Computed values

NbCoSn (space group P-62m); PET-OMat-S (machine-learned potential) (remark: without LO-TO splitting); highest phonon wavenumber at q = 0 (without LO–TO splitting): 261 1/cm
YZr4Mn5 (space group P4/mmm); PET-OMat-S (machine-learned potential) (remark: without LO-TO splitting); highest phonon wavenumber at q = 0 (without LO–TO splitting): 201 1/cm
TaW2Ti4Cr2 (space group C2/m); MACE-MPA-0 (machine-learned potential) (remark: without LO-TO splitting); highest phonon wavenumber at q = 0 (without LO–TO splitting): 230 1/cm
Ba2Pb2As2O (space group I4/mmm); MACE-MPA-0 (machine-learned potential) (remark: without LO-TO splitting); highest phonon wavenumber at q = 0 (without LO–TO splitting): 159 1/cm
Fe2InS2 (space group I4/mmm); PET-OMat-S (machine-learned potential) (remark: without LO-TO splitting); highest phonon wavenumber at q = 0 (without LO–TO splitting): 393 1/cm
CaSnBi2O8 (space group Cmmm); SevenNet-l3i5+D3(BJ) (machine-learned potential) (remark: without LO-TO splitting); highest phonon wavenumber at q = 0 (without LO–TO splitting): 644 1/cm
Ca3Mg2Li2P4 (space group P-3m1); MACE-MPA-0+D3(BJ) (machine-learned potential) (remark: without LO-TO splitting); highest phonon wavenumber at q = 0 (without LO–TO splitting): 476 1/cm
GaAl4BP6 (space group P3m1); PET-OMAD-S (machine-learned potential) (remark: without LO-TO splitting); highest phonon wavenumber at q = 0 (without LO–TO splitting): 710 1/cm